1. indium telluride In2Te in Cmcm, (100) surface plane, 8.7 Å slab: HSE06 (remark: doubtful: it includes the strain energy of another functional's geometry) surface energy σ 0.27 J/m²